DFT results

1. Cs2Te4O9 [No. 122]: HSE calculated minimum direct band gap 3.81 eV, calculated band gap including spin-orbit coupling 3.76 eV, calculated direct band gap with SOC 3.76 eV
2. Cs2Te3 [Cmc21]: HSE calculated minimum direct band gap 1.27 eV, calculated band gap including spin-orbit coupling 1.10 eV, calculated direct band gap with SOC 1.10 eV